Calculated properties

InGaZnO4 (amorphous, 6.9 surface OH per nm²), surface Ga atom (bonded to 4 O, and to N of the adsorbate; 0.8 Å below the adsorbate-free surface's top heavy atom; one of 2 alike) beside intact adsorbed ZrCp(NMe2)3, adsorption density 0.86 nm⁻²
functional: r2SCAN ΔSCF on r2SCAN+rVV10 geometries
remark: its lab check passed, but had no case like this; one small patch, and a learned potential made the glass; the surface is metastable, as it has a lower form; its calibration, in a metal, may not carry over; at best metastable, as a reacted form is lower
core-level Ga 2p3/2 binding energy (from the vacuum level of the adsorbate-free surface, calibrated to one measured line): 1121.95 eV